Computed values

amorphous InGaZnO4 (cooled at 270 K/ps), O atom (bonded to 3 In and 1 Ga; 2.78 Å from the defect) at an O vacancy holding two H (charge 0; as two H on metals; the missing O was bonded to 2 In and 1 Ga; nearest metals Ga at 1.8 Å, In at 2.3 Å, Zn at 2.8 Å, In at 2.9 Å and Zn at 3.5 Å) by LAK on r²SCAN geometries (remark: such values missed their lab check; a learned potential made the glass; includes a lasting rearrangement of the glass) → ¹⁷O quadrupolar coupling constant C_Q 2.63 MHz